With r2SCAN meta-GGA, we obtain for LaYCu (space group I4mm) an imaginary part of the dielectric constant due to interband transitions at 0.5 eV of 64, an imaginary part of the dielectric constant due to interband transitions at 0.75 eV of 59, an imaginary part of the dielectric constant due to interband transitions at 1 eV of 46, an imaginary part of the dielectric constant due to interband transitions at 1.25 eV of 32, an imaginary part of the dielectric constant due to interband transitions at 1.5 eV of 29 and an imaginary part of the dielectric constant due to interband transitions at 2 eV of 15.

With r2SCAN meta-GGA, we obtain for monoclinic Au6AgZr (space group C2/m, #12) an imaginary part of the dielectric constant due to interband transitions at 3 eV of 17 and an imaginary part of the dielectric constant due to interband transitions at 5 eV of 7.2.

Calculations on tetragonal ordered Ta0.5Nb0.5Pt7 (space group P4/mmm, #123) with r2SCAN meta-GGA yield an imaginary part of the dielectric constant due to interband transitions at 3 eV of 20 and an imaginary part of the dielectric constant due to interband transitions at 5 eV of 7.3.

Calculations on tetragonal SnPt4Pd4 (space group I4/mmm, #139) with r2SCAN meta-GGA yield an imaginary part of the dielectric constant due to interband transitions at 0.5 eV of 118, an imaginary part of the dielectric constant due to interband transitions at 0.75 eV of 67, an imaginary part of the dielectric constant due to interband transitions at 1 eV of 47, an imaginary part of the dielectric constant due to interband transitions at 1.25 eV of 35, an imaginary part of the dielectric constant due to interband transitions at 1.5 eV of 27 and an imaginary part of the dielectric constant due to interband transitions at 2 eV of 20.

Calculations on orthorhombic AuPd2Y3 (space group Cmmm, #65) with r2SCAN meta-GGA yield an imaginary part of the dielectric constant due to interband transitions at 3 eV of 4.6 and an imaginary part of the dielectric constant due to interband transitions at 5 eV of 11.

With r2SCAN meta-GGA, we obtain for TiCrAl6 (space group P4/mmm) an imaginary part of the dielectric constant due to interband transitions at 3 eV of 17 and an imaginary part of the dielectric constant due to interband transitions at 5 eV of 16.

Calculations on tetragonal Ni9ZrSb2 (space group P4/mmm, #123) with r2SCAN meta-GGA yield an imaginary part of the dielectric constant due to interband transitions at 0.5 eV of 33, an imaginary part of the dielectric constant due to interband transitions at 0.75 eV of 59, an imaginary part of the dielectric constant due to interband transitions at 1 eV of 44, an imaginary part of the dielectric constant due to interband transitions at 1.25 eV of 43, an imaginary part of the dielectric constant due to interband transitions at 1.5 eV of 42 and an imaginary part of the dielectric constant due to interband transitions at 2 eV of 20.

Calculations on hexagonal ZnPd3Y2 (space group P63/mmc, #194) with r2SCAN meta-GGA yield an imaginary part of the dielectric constant due to interband transitions at 3 eV of 12 and an imaginary part of the dielectric constant due to interband transitions at 5 eV of 6.1.

Calculations on VGaAl (space group Cmmm) with r2SCAN meta-GGA yield an imaginary part of the dielectric constant due to interband transitions at 3 eV of 22 and an imaginary part of the dielectric constant due to interband transitions at 5 eV of 17.

Calculations on orthorhombic AlGaAg2Ba (space group Imm2, #44) with r2SCAN meta-GGA yield an imaginary part of the dielectric constant due to interband transitions at 3 eV of 7.5 and an imaginary part of the dielectric constant due to interband transitions at 5 eV of 4.8.

With r2SCAN meta-GGA, we obtain for trigonal NbTa4Hf (space group P-3m1, #164) an imaginary part of the dielectric constant due to interband transitions at 0.5 eV of 92, an imaginary part of the dielectric constant due to interband transitions at 0.75 eV of 26, an imaginary part of the dielectric constant due to interband transitions at 1 eV of 16, an imaginary part of the dielectric constant due to interband transitions at 1.25 eV of 12, an imaginary part of the dielectric constant due to interband transitions at 1.5 eV of 9.2 and an imaginary part of the dielectric constant due to interband transitions at 2 eV of 5.3.

With r²SCAN+rVV10, we obtain for rhombohedral BiY8As3Te4 (space group R-3m, #166) an imaginary part of the dielectric constant due to interband transitions at 3 eV of 7.3 and an imaginary part of the dielectric constant due to interband transitions at 5 eV of 10.

Calculations on orthorhombic PdMg3Ca (space group Pnma, #62) with r2SCAN meta-GGA yield an imaginary part of the dielectric constant due to interband transitions at 3 eV of 3.5 and an imaginary part of the dielectric constant due to interband transitions at 5 eV of 2.7.

Calculations on Sr3Ag9Ga2 (space group Immm) with r2SCAN meta-GGA yield an imaginary part of the dielectric constant due to interband transitions at 0.5 eV of 91, an imaginary part of the dielectric constant due to interband transitions at 0.75 eV of 67, an imaginary part of the dielectric constant due to interband transitions at 1 eV of 45, an imaginary part of the dielectric constant due to interband transitions at 1.25 eV of 26, an imaginary part of the dielectric constant due to interband transitions at 1.5 eV of 20 and an imaginary part of the dielectric constant due to interband transitions at 2 eV of 12.

With r²SCAN+rVV10, we obtain for monoclinic Tl4Hg3O2 (space group C2/m, #12) an imaginary part of the dielectric constant due to interband transitions at 0.5 eV of 17, an imaginary part of the dielectric constant due to interband transitions at 0.75 eV of 9.4, an imaginary part of the dielectric constant due to interband transitions at 1 eV of 9.5, an imaginary part of the dielectric constant due to interband transitions at 1.25 eV of 11, an imaginary part of the dielectric constant due to interband transitions at 1.5 eV of 16 and an imaginary part of the dielectric constant due to interband transitions at 2 eV of 17.

Calculations on hexagonal Sc3P2Te (space group P63/mmc, #194) with r2SCAN meta-GGA yield an imaginary part of the dielectric constant due to interband transitions at 0.5 eV of 0.08, an imaginary part of the dielectric constant due to interband transitions at 0.75 eV of 3.4, an imaginary part of the dielectric constant due to interband transitions at 1 eV of 14, an imaginary part of the dielectric constant due to interband transitions at 1.25 eV of 22, an imaginary part of the dielectric constant due to interband transitions at 1.5 eV of 14 and an imaginary part of the dielectric constant due to interband transitions at 2 eV of 7.3.

Calculations on orthorhombic SnGaAu4 (space group Cmc21, #36) with r2SCAN meta-GGA yield an imaginary part of the dielectric constant due to interband transitions at 3 eV of 6.9 and an imaginary part of the dielectric constant due to interband transitions at 5 eV of 4.9.

Calculations on trigonal Al2LaCaSi2 (space group P-3m1, #164) with r2SCAN meta-GGA yield an imaginary part of the dielectric constant due to interband transitions at 0.5 eV of 32, an imaginary part of the dielectric constant due to interband transitions at 0.75 eV of 31, an imaginary part of the dielectric constant due to interband transitions at 1 eV of 21, an imaginary part of the dielectric constant due to interband transitions at 1.25 eV of 15, an imaginary part of the dielectric constant due to interband transitions at 1.5 eV of 16 and an imaginary part of the dielectric constant due to interband transitions at 2 eV of 16.

With r2SCAN meta-GGA, we obtain for trigonal Sn2Pd4Mg3 (space group P-3m1, #164) an imaginary part of the dielectric constant due to interband transitions at 3 eV of 11 and an imaginary part of the dielectric constant due to interband transitions at 5 eV of 5.5.

Calculations on Sr2ZnGa3 (space group Cm) with r2SCAN meta-GGA yield an imaginary part of the dielectric constant due to interband transitions at 3 eV of 18 and an imaginary part of the dielectric constant due to interband transitions at 5 eV of 4.2.

Calculations on rhombohedral SnGa8Ag6 (space group R-3, #148) with r2SCAN meta-GGA yield an imaginary part of the dielectric constant due to interband transitions at 3 eV of 9.1 and an imaginary part of the dielectric constant due to interband transitions at 5 eV of 3.6.

Calculations on tetragonal NiV2Ti2 (space group I4/mmm, #139) with r2SCAN meta-GGA yield an imaginary part of the dielectric constant due to interband transitions at 3 eV of 19 and an imaginary part of the dielectric constant due to interband transitions at 5 eV of 7.6.

Calculations on orthorhombic Pt2MgCaP2 (space group Pmc21, #26) with r2SCAN meta-GGA yield an imaginary part of the dielectric constant due to interband transitions at 0.5 eV of 2.9, an imaginary part of the dielectric constant due to interband transitions at 0.75 eV of 3.0, an imaginary part of the dielectric constant due to interband transitions at 1 eV of 6.1, an imaginary part of the dielectric constant due to interband transitions at 1.25 eV of 7.0, an imaginary part of the dielectric constant due to interband transitions at 1.5 eV of 8.2 and an imaginary part of the dielectric constant due to interband transitions at 2 eV of 20.

With r2SCAN meta-GGA, we obtain for cubic SnIrNiZr (space group F-43m, #216) an imaginary part of the dielectric constant due to interband transitions at 3 eV of 16 and an imaginary part of the dielectric constant due to interband transitions at 5 eV of 15.

Calculations on trigonal In3Au4Sb3 (space group P3m1, #156) with r2SCAN meta-GGA yield an imaginary part of the dielectric constant due to interband transitions at 0.5 eV of 157, an imaginary part of the dielectric constant due to interband transitions at 0.75 eV of 91, an imaginary part of the dielectric constant due to interband transitions at 1 eV of 65, an imaginary part of the dielectric constant due to interband transitions at 1.25 eV of 48, an imaginary part of the dielectric constant due to interband transitions at 1.5 eV of 38 and an imaginary part of the dielectric constant due to interband transitions at 2 eV of 24.

With r²SCAN+rVV10, we obtain for orthorhombic BiLa5Se4 (space group Immm, #71) an imaginary part of the dielectric constant due to interband transitions at 0.5 eV of 30, an imaginary part of the dielectric constant due to interband transitions at 0.75 eV of 8.5, an imaginary part of the dielectric constant due to interband transitions at 1 eV of 4.1, an imaginary part of the dielectric constant due to interband transitions at 1.25 eV of 2.5, an imaginary part of the dielectric constant due to interband transitions at 1.5 eV of 2.5 and an imaginary part of the dielectric constant due to interband transitions at 2 eV of 3.8.

Calculations on cubic Ir4InTe8 (space group F-43m, #216) with r²SCAN+rVV10 yield an imaginary part of the dielectric constant due to interband transitions at 3 eV of 12 and an imaginary part of the dielectric constant due to interband transitions at 5 eV of 10.

Calculations on CuAgAu2 (space group Pmm2) with r2SCAN meta-GGA yield an imaginary part of the dielectric constant due to interband transitions at 0.5 eV of 74, an imaginary part of the dielectric constant due to interband transitions at 0.75 eV of 43, an imaginary part of the dielectric constant due to interband transitions at 1 eV of 12, an imaginary part of the dielectric constant due to interband transitions at 1.25 eV of 6.3, an imaginary part of the dielectric constant due to interband transitions at 1.5 eV of 5.1 and an imaginary part of the dielectric constant due to interband transitions at 2 eV of 6.9.

Calculations on rhombohedral Sn2Au4CaBa (space group R-3m, #166) with r2SCAN meta-GGA yield an imaginary part of the dielectric constant due to interband transitions at 0.5 eV of 116, an imaginary part of the dielectric constant due to interband transitions at 0.75 eV of 78, an imaginary part of the dielectric constant due to interband transitions at 1 eV of 48, an imaginary part of the dielectric constant due to interband transitions at 1.25 eV of 31, an imaginary part of the dielectric constant due to interband transitions at 1.5 eV of 21 and an imaginary part of the dielectric constant due to interband transitions at 2 eV of 13.

With r2SCAN meta-GGA, we obtain for orthorhombic Sn4IrRhBa2 (space group Amm2, #38) an imaginary part of the dielectric constant due to interband transitions at 0.5 eV of 41, an imaginary part of the dielectric constant due to interband transitions at 0.75 eV of 30, an imaginary part of the dielectric constant due to interband transitions at 1 eV of 21, an imaginary part of the dielectric constant due to interband transitions at 1.25 eV of 17, an imaginary part of the dielectric constant due to interband transitions at 1.5 eV of 12 and an imaginary part of the dielectric constant due to interband transitions at 2 eV of 9.4.

With r2SCAN meta-GGA, we obtain for tetragonal Al3Zr12Mg (space group P4/mmm, #123) an imaginary part of the dielectric constant due to interband transitions at 0.5 eV of 77, an imaginary part of the dielectric constant due to interband transitions at 0.75 eV of 65, an imaginary part of the dielectric constant due to interband transitions at 1 eV of 51, an imaginary part of the dielectric constant due to interband transitions at 1.25 eV of 40, an imaginary part of the dielectric constant due to interband transitions at 1.5 eV of 31 and an imaginary part of the dielectric constant due to interband transitions at 2 eV of 22.

With r2SCAN meta-GGA, we obtain for tetragonal CuZrAs2 (space group I4/mmm, #139) an imaginary part of the dielectric constant due to interband transitions at 0.5 eV of 49, an imaginary part of the dielectric constant due to interband transitions at 0.75 eV of 56, an imaginary part of the dielectric constant due to interband transitions at 1 eV of 41, an imaginary part of the dielectric constant due to interband transitions at 1.25 eV of 31, an imaginary part of the dielectric constant due to interband transitions at 1.5 eV of 22 and an imaginary part of the dielectric constant due to interband transitions at 2 eV of 21.